compound, symmetry, system, method, density of states at the Fermi level [states/(eV atom)]
Ir, Fm-3m, "randomly placed In atoms on Ir sites, 12.0 per 100 lattice sites", PBEsol, 0.91
Mo, Im-3m, "randomly placed S atoms on Mo sites, 12.0 per 100 lattice sites", LDA on PBEsol geometries, 0.67